First-principles data

RbCu2Br3 in Cmcm, neutral Cu vacancy (VCu), supercell size: 24 atoms, reference: pure elements
functional: DFT-HSE06
remark: doubtful: it includes the strain energy of another functional's geometry
defect formation energy: 1.01 eV

Al4Ga2AsP5 in P1
functional: PET-MAD-S 1.6+D3(BJ) (machine-learned potential)
polycrystalline P-wave velocity: 6.698 km s⁻¹
vt (polycrystal): 3.836 km s⁻¹
ΘD (elastic): 463.1 K

CuSnSb in P3m1
functional: DFT-PBEsol
a: 4.074 Å
unit-cell parameter c: 4.674 Å
ρ_calc: 7.514 g/cm³
average nearest-neighbor distance ⟨dNN⟩: 2.617 Å
shortest interatomic distance d_min: 2.586 Å

Fe3Co5 in P3m1
functional: PET-OMat-S (machine-learned potential)
single-crystal elastic constant C44: 70.97 GPa
νH: 0.184
polycrystalline P-wave velocity: 4.923 km s⁻¹
vt (polycrystal): 3.065 km s⁻¹
ΘD (elastic): 456.2 K

Fe2SSe in P4mm
functional: rev-vdW-DF2
atomic volume: 17.0 Å³ per atom

stannite Cu2FeSnS4, (100) surface plane, thickness t = 13.5 Å
functional: HSE03
remark: not the ground state
highest spin magnetic moment among all atomic sites: 3.570 Bohr magnetons

MgOsO4 in Cmmm
functional: DFT-PBEsol
remark: doubtful: the gap is so narrow that the bands may be crossed or inverted
calculated band-gap energy: 0.12 eV

V3Mo2Rh in P4/mmm, neutral Mo vacancy, 24-atom cell, from the pure elements
functional: DFT-r2SCAN
remark: doubtful
defect formation energy: 3.21 eV

HfPdAgIn in F-43m, Si at the In position (SiIn), 1 in every 8 substituted
functional: r2SCAN+SOC
substitution energy: 0.58 eV

alpha-MoB, (100) surface plane, thickness t = 4.7 Å
functional: r2SCAN+SOC
electronic density of states near the Fermi level (within about 0.2 eV): 0.668 states/eV per atom

MoRu2, (0001) film, about 13 Å thick, with Co for the outermost Ru
functional: DFT-HSE06
calculated band-gap energy: 0.00 eV

RbY2TlS4 in P-6m2, (11-20) surface plane, thickness t = 8.0 Å
functional: HISS
remark: doubtful: it includes the strain energy of another functional's geometry
surface energy γ: 0.64 J/m^2

HgZn2STe2 in P3m1
functional: DFT-r2SCAN
a: 4.257 Å
unit-cell parameter c: 10.57 Å

Ba2ZnNAs in P21/m
functional: DFT-PBEsol
ΘD (elastic): 234.9 K

GaAl3BAs5 in Imm2, (100) surface plane, thickness t = 7.7 Å
functional: DFT-HSE06
valence band maximum below the vacuum level: 5.42 eV

Ba3Nb2TiO9 in P-3m1
functional: DFT-PBEsol
electronic density of states near the Fermi level (within about 0.4 eV): 0.229 states/eV per atom

SiWO5 in C2/c, Ga at the Si position (GaSi), 1 in every 4 substituted
functional: DFT-r2SCAN
total spin magnetic moment of the cell: 1 Bohr magnetons
highest spin magnetic moment among all atomic sites: 0.088 Bohr magnetons

CdZn5S3Se3 in R3
functional: DFT-r2SCAN
calculated widest gap in the density of states around EF: 1.749 eV
calculated electronic gap between occupied and empty levels: 1.749 eV

V3Mn2Fe in P4/mmm, Cr at the Mn position (Cr_Mn), 1 in every 8 substituted
functional: DFT-r2SCAN
remark: doubtful
a: 2.975 Å
unit-cell parameter c: 8.942 Å
⟨d⟩ from the doped site to its 8 NNs: 2.582 Å
change in cell volume per atom: -0.919 %

Ga2SeS in R-3m
functional: DD-r2SCANH
calculated widest gap in the density of states around EF: 2.355 eV
calculated electronic gap between occupied and empty levels: 2.355 eV

Sc2GaAl2N5 in Imm2
functional: DFT-r2SCAN
a: 3.245 Å
b-axis length: 3.246 Å
unit-cell parameter c: 23.08 Å

PtAg3, (11-20)-oriented slab, ~8 Å thick ({110} of the parent cubic lattice), outermost Ag replaced by Au
functional: DFT-PBEsol
WF: 5.00 eV

Mn5Ni in P-62m, Al at the Ni position (AlNi), 16.7% Al-doped
functional: DFT-PBEsol
electronic density of states near the Fermi level (within about 0.4 eV): 1.218 states/eV per atom

Sc3Te4 in Cmmm
functional: DFT-HSE06
electronic density of states near the Fermi level (within about 0.4 eV): 0.319 states/eV per atom

RuCo3 in P-3m1
functional: HSEsol
calculated band-gap energy: 0.00 eV

Ga2AlB2P5 in Cm, Cd at the Ga position (CdGa) (site 2 of 2), 1 in every 10 substituted
functional: r2SCAN+SOC
remark: doubtful: it includes the strain energy of another functional's geometry
substitution energy: 1.64 eV

K2AuCoO4 in Amm2, (010) surface plane, thickness t = 8.8 Å
functional: HISS
valence band maximum below the vacuum level: 5.38 eV

HfCuGe2 in P4/nmm
functional: DFT (LDA)
remark: doubtful: it includes the strain energy of another functional's geometry
formation energy per atom: -0.48 eV per atom

Sn2CN2O in Pccn, Br at the O position (BrO), 1 in every 8 substituted
functional: DFT-PBEsol
substitution energy: 3.54 eV

Ga3AlN4 in Fmm2, neutral N vacancy (site 1 of 4), 32-atom cell
functional: DFT-PBEsol
remark: doubtful: the moment doesn't fit the electron count, so bands are partly filled on this k-mesh
total spin magnetic moment of the cell: 0.704 Bohr magnetons
highest spin magnetic moment among all atomic sites: 0.069 Bohr magnetons

Cd3SnTe4 in I-42m, Al at the Sn position (AlSn), 1 in every 4 substituted
functional: DFT-PBEsol
substitution energy: -0.12 eV

A15 Nb3Al in Pm-3n, Ir at the Nb position (IrNb), 1 in every 24 substituted
functional: DFT-r2SCAN
substitution energy: -1.59 eV